compound  symmetry  system  experiment  theory  result
L10 TiGa  P4/mmm  +2.4% biaxial strain in the (001) plane  -  PBEsol  min. optical phonon freq. at Γ (imag. as negative) 201.2 cm^-1
ThNi2  Fd-3m  on the lattice of ThIr2  -  PBEsol  net spin moment 0.0 μ_B/atom
Nb1 O4 V1  Cmmm  ↑↓↑↓ spin stacking of (010) planes  -  PBEsol  computed bandgap 0.0 eV
cubic BaSnO3  Pm-3m  -  bulk modulus = 146 GPa (cubic, ceramic)  PBEsol  K_0 142 GPa